| Compound | Space group | Case | Theory | Remark | Energy of substitution [eV] |
|---|---|---|---|---|---|
| chalcopyrite copper aluminum sulfide | - | substitutional Pt impurity at the Cu site, 1 in 8 | SCAN+rVV10 | doubtful: it includes the strain energy of another functional's geometry | 2.05 |
| TaSe3 | P21/m | Cu substituting for Ta (site 2 of 2), 1 in 8 | MACE-MPA-0 (machine-learned potential) | doubtful: it includes the strain energy of another functional's geometry | 3.20 |
| C15 TiCo2 | Fd-3m | Ag substituting for Ti, 1 in 16 | r²SCAN-L | doubtful: it includes the strain energy of another functional's geometry | 1.61 |
| Pd₆CuIn | No. 123 | substitutional Ag impurity at the Pd site (next to 2 Cu, 2 In and 8 Pd), 1 in 24 | hybrid DFT (HSE06) | - | 0.19 |
| Na4CoO4 | P-1 | Cl substituting for O (site 4 of 4), 1 in 16 | DFT (PBEsol) | not the ground state | 0.37 |
| ZnWO4 | P2/c | Ga substituting for W, 1 in 4 | AM05 | doubtful: it includes the strain energy of another functional's geometry | 8.02 |
| Rh₃In | No. 139 | substitutional Tl impurity at the In site, 1 in 8 | PET-OMAD-S (machine-learned potential) | - | 1.16 |
| tetragonal spinel GeCu₂O₄ | - | substitutional Ir impurity at the Cu site, 1 in 8 | SOGGA | doubtful: it includes the strain energy of another functional's geometry | 2.27 |
| Nb2MnSi2 | P4/mbm | Sb substituting for Si, 1 in 12 | DFT (PBEsol) | not the ground state | 2.39 |
| L12 NbRu₃ | - | substitutional Ir impurity at the Nb site, 1 in 8 | hybrid DFT (HSE06) | doubtful | 1.27 |
| YPt₂Ge | No. 62 | substitutional Al impurity at the Ge site, 1 in 8 | hybrid DFT (HSE06) | - | -0.61 |
| In₄Ga₂PAs₅ | No. 25 | substitutional Si impurity at the As site (site 3 of 5), 1 in 10 | hybrid DFT (HSE06) | doubtful: it includes the strain energy of another functional's geometry | 1.90 |
| HfZrTi2S8 | - | Sb substituting for Ti in a sheet, 1 in 6 | TM | doubtful: it includes the strain energy of another functional's geometry | 3.51 |
| delafossite copper indium oxide | - | substitutional Pd impurity at the Cu site, 1 in 7 | DFT (r2SCAN) | - | 1.00 |
| tr6-calcium disilicide | - | substitutional Sr impurity at the Ca site, 1 in 8 | SevenNet-0 (machine-learned potential) | - | 0.09 |
| Sc₃CoGa₃Ge₂ | No. 157 | substitutional Cu impurity at the Ge site, 1 in 6 | PET-OMat-S (machine-learned potential) | - | 0.68 |